Simulation summary

With CCSD(T)//PBE0-D3(BJ), we obtain for the gas-phase reaction WOCl4 → WCl4 + O (remark: not checked against measurements) a bond dissociation enthalpy, ΔH_298 of 593.8 kJ mol⁻¹.
Calculations on the gas-phase reaction InMe2(SH) → InMe2 + SH with CCSD(T)//PBE0-D3(BJ) (remark: not checked against measurements) yield a bond dissociation enthalpy, ΔH_298 of 332.1 kJ mol⁻¹.
Calculations on the gas-phase reaction BiMe2(nPr) → BiMe2 + nPr with PBE0-D3(BJ) (remark: not checked against measurements) yield a bond dissociation enthalpy, ΔH_298 of 196.3 kJ mol⁻¹ and a reaction entropy at 298 K and 1 bar of 181 J/(mol K).
With ωB97M-V//PBE0-D3(BJ), we obtain for the gas-phase reaction NF2Cl → NF2 + Cl (remark: not checked against measurements) a bond dissociation enthalpy, ΔH_298 of 149.5 kJ mol⁻¹, a Gibbs energy change on reaction at 298 K and 1 bar of 110 kJ mol⁻¹, a Gibbs energy change on reaction at 500 K and 1 bar of 83 kJ mol⁻¹ and a Gibbs energy change on reaction at 700 K and 1 bar of 56 kJ mol⁻¹.
Calculations on the gas-phase reaction SnMe3(iPr-amd) → SnMe3 + iPr-amd (iPr-amd: N,N'-diisopropylacetamidinato) with CCSD(T)//PBE0-D3(BJ) (remark: not checked against measurements) yield a bond dissociation enthalpy, ΔH_298 of 312.2 kJ mol⁻¹.
With PBE0-D3(BJ), we obtain for the gas-phase reaction TaF5(thf) → TaF5 + THF (thf: tetrahydrofuran) (remark: not checked against measurements) a bond dissociation enthalpy, ΔH_298 of 112.0 kJ mol⁻¹ and a reaction entropy at 298 K and 1 bar of 166 J/(mol K).
Calculations on the gas-phase reaction Hf(NMe2)4(OH2) → Hf(NMe2)4 + H2O with ωB97M-V//PBE0-D3(BJ) (remark: not checked against measurements; a species has a lower, rearranged form) yield a bond dissociation enthalpy, ΔH_298 of 31.7 kJ mol⁻¹, a Gibbs energy change on reaction at 298 K and 1 bar of -13 kJ mol⁻¹, a Gibbs energy change on reaction at 500 K and 1 bar of -42 kJ mol⁻¹ and a Gibbs energy change on reaction at 700 K and 1 bar of -70 kJ mol⁻¹.
With r2SCAN-D4//PBE0-D3(BJ), we obtain for the gas-phase reaction LaCp3(PH3) → LaCp3 + PH3 (remark: not checked against measurements) a bond dissociation enthalpy, ΔH_298 of 48.0 kJ mol⁻¹.
Calculations on the gas-phase reaction SeMe(NEtMe) → SeMe + NEtMe with PBE0-D3(BJ) (remark: not checked against measurements) yield a bond dissociation enthalpy, ΔH_298 of 191.6 kJ mol⁻¹ and a reaction entropy at 298 K and 1 bar of 178 J/(mol K).
Calculations on the gas-phase reaction Si(OMe)3(acac) → Si(OMe)2(acac) + OMe (acac: acetylacetonato) with ωB97M-V//PBE0-D3(BJ) (remark: not checked against measurements) yield a bond dissociation enthalpy, ΔH_298 of 294.9 kJ mol⁻¹, a Gibbs energy change on reaction at 298 K and 1 bar of 239 kJ mol⁻¹, a Gibbs energy change on reaction at 500 K and 1 bar of 201 kJ mol⁻¹ and a Gibbs energy change on reaction at 700 K and 1 bar of 163 kJ mol⁻¹.
With r2SCAN-D4//PBE0-D3(BJ), we obtain for the gas-phase reaction RhCp(CO)(PF3) → RhCp(PF3) + CO (remark: not checked against measurements; the program warned about an electronic state; a ground state's spin is unsure) a bond dissociation enthalpy, ΔH_298 of 263.4 kJ mol⁻¹.
Calculations on the gas-phase reaction BMe2(NC4H8) → BMe2 + NC4H8 (NC4H8: pyrrolidino) with r2SCAN-D4//PBE0-D3(BJ) (remark: not checked against measurements) yield a bond dissociation enthalpy, ΔH_298 of 477.4 kJ mol⁻¹.
Calculations on the gas-phase reaction In(NMe2) → In + NMe2 with PBE0-D3(BJ) (remark: not checked against measurements; spin-orbit coupling is treated only roughly) yield a bond dissociation enthalpy, ΔH_298 of 230.6 kJ mol⁻¹ and a reaction entropy at 298 K and 1 bar of 128 J/(mol K).
With CCSD(T)//PBE0-D3(BJ), we obtain for the gas-phase reaction SnMe3(SiMe3) → SnMe3 + SiMe3 a bond dissociation enthalpy, ΔH_298 of 287.3 kJ mol⁻¹.
Calculations on the gas-phase reaction AlMe2(O2CH) → AlMe2 + O2CH with ωB97M-V//PBE0-D3(BJ) (remark: not checked against measurements) yield a bond dissociation enthalpy, ΔH_298 of 596.5 kJ mol⁻¹, a Gibbs energy change on reaction at 298 K and 1 bar of 540 kJ mol⁻¹, a Gibbs energy change on reaction at 500 K and 1 bar of 502 kJ mol⁻¹ and a Gibbs energy change on reaction at 700 K and 1 bar of 464 kJ mol⁻¹.
With ωB97M(2)//PBE0-D3(BJ), we obtain for the gas-phase reaction NI3 → NI2 + I (remark: not checked against measurements) a bond dissociation enthalpy, ΔH_298 of 104.5 kJ mol⁻¹.
With ωB97M(2)//PBE0-D3(BJ), we obtain for the gas-phase reaction SbH2(NCO) → SbH2 + NCO (remark: not checked against measurements) a bond dissociation enthalpy, ΔH_298 of 316.4 kJ mol⁻¹.
Calculations on the gas-phase reaction YCp2H → YCp2 + H with r2SCAN-D4//PBE0-D3(BJ) (remark: not checked against measurements) yield a bond dissociation enthalpy, ΔH_298 of 303.3 kJ mol⁻¹.
With CCSD(T)//PBE0-D3(BJ), we obtain for the gas-phase reaction TaF5(NH3) → TaF5 + NH3 (remark: not checked against measurements) a bond dissociation enthalpy, ΔH_298 of 130.9 kJ mol⁻¹.
With r2SCAN-D4//PBE0-D3(BJ), we obtain for the gas-phase reaction MgEtCl → MgCl + Et (remark: not checked against measurements) a bond dissociation enthalpy, ΔH_298 of 207.0 kJ mol⁻¹.
With ωB97M-V//PBE0-D3(BJ), we obtain for the gas-phase reaction IrH(PF3)4 → IrH(PF3)3 + PF3 (remark: not checked against measurements) a bond dissociation enthalpy, ΔH_298 of 168.7 kJ mol⁻¹, a Gibbs energy change on reaction at 298 K and 1 bar of 108 kJ mol⁻¹, a Gibbs energy change on reaction at 500 K and 1 bar of 65 kJ mol⁻¹ and a Gibbs energy change on reaction at 700 K and 1 bar of 23 kJ mol⁻¹.
With ωB97M(2)//PBE0-D3(BJ), we obtain for the gas-phase reaction Pt(CO)3(PH3) → Pt(CO)3 + PH3 (remark: not checked against measurements) a bond dissociation enthalpy, ΔH_298 of 70.1 kJ mol⁻¹.
Calculations on the gas-phase reaction CHBr3 → CBr3 + H with CCSD(T)//PBE0-D3(BJ) yield a bond dissociation enthalpy, ΔH_298 of 393.0 kJ mol⁻¹.
Calculations on the gas-phase reaction Co(acac)(C4H6) → Co(C4H6) + acac (C4H6: butadiene, acac: acetylacetonato) with r2SCAN-D4//PBE0-D3(BJ) (remark: not checked against measurements; a ground state's spin is unsure) yield a bond dissociation enthalpy, ΔH_298 of 436.9 kJ mol⁻¹.